Calculations on Ni in an interstitial position (Ni_i) in corundum (aluminum(III) oxide) (neutral charge state) with r²SCAN yield a d(Ni–O) for the 3rd–4th nearest O atoms of 2.23 Å, a Ni–O stretching force constant for the 3rd to 4th nearest O atoms of 2.4 eV/Å², a separation between nickel and its 3rd closest neighbouring aluminum atom of 2.27 Å and a Ni–Al bond-stretching force constant k (3rd closest Al atom) of 5.2 eV/Å².
With HSE06, we obtain for interstitial Ni in monoclinic ZrO2 (space group P21/c) (charge +2) a d_Ni–O (2 nearest O) of 1.84 Å, a force constant k of the Ni–O stretch (2 nearest O atoms) of 11.2 eV/Å², a d(Ni–O) for the 3rd–4th nearest O atoms of 1.86 Å, a Ni–O stretching force constant for the 3rd to 4th nearest O atoms of 12.1 eV/Å², a d_Ni–Zr (2 nearest Zr) of 2.53 Å and a force constant k of the Ni–Zr stretch (2 nearest Zr atoms) of 6.7 eV/Å².